Li6Tc3N6HF2 [P63/mcm] by r²SCAN -> mean linear thermal expansion at 300 K in the full quasi-harmonic approximation by r2SCAN 13.2 10⁻⁶/K, share of the positive part of the expansion at 300 K that modes with a negative Grüneisen parameter cancel, by r2SCAN 0.00 %, lowest thermal expansion in any direction at 300 K by r2SCAN 8.4 10⁻⁶/K, highest thermal expansion in any direction at 300 K by r2SCAN 20.8 10⁻⁶/K
monoclinic Fe3TiO6 [No. 12] by r²SCAN+U -> magnetic moment 0.00 μB/atom
monoclinic RbCdInBi2 [No. 10], (101)-oriented surface by r²SCAN+rVV10 -> work function 3.28 eV
Ba6Si [Pbcm] by r²SCAN -> magnetic moment 0.07 μB/atom
monoclinic Li6O2(O2) [No. 12] by r²SCAN -> density 2.11 g/cm³, energy above competing phases 15 meV/atom, cohesive energy 3.87 eV/atom
trigonal HgGa2S2 [No. 164] by r²SCAN+rVV10 -> magnetic moment 0.00 μB/atom
Ag3Fe3Al2O3F12 [R32] by r²SCAN -> largest atomic moment 3.72 μB, magnetisation 0.00 T, lead of parallel spins over the best other order -283 meV per magnetic atom
monoclinic Cs2BiCu3F11 [No. 8] by a learned potential, on a structure that the potential relaxed and DFT didn't -> volume by a learned potential, on a structure that it relaxed and DFT didn't 16.83 Å³ per atom, formation energy by a learned potential, on a structure that it relaxed and DFT didn't -2.246 eV per atom, energy above rivals by a learned potential, on a structure that it relaxed and DFT didn't 30 meV per atom
V3Se4S2 [P-6m2] by r²SCAN+rVV10 (remark: the magnetic order is undecided) -> magnetic moment 0.00 μB/atom
YMgRh3Zn [R3m] by r²SCAN -> bulk modulus 142 GPa
monoclinic YAl4N5 [No. 4] by r²SCAN -> volume 11.5 Å³/atom
YFeOs [Imma] by r²SCAN with spin-orbit coupling in second variation -> orbital moment of the most magnetic atom in r2SCAN 0.098 μB